Computed values

At the r²SCAN level, Au8GaGe2 (P2/m, #10) shows an absorption of a small sphere in water (400 to 700 nm) of 18 μm²/μm³ and an absorption of a small sphere in water (700 to 1350 nm) of 2.8 μm²/μm³.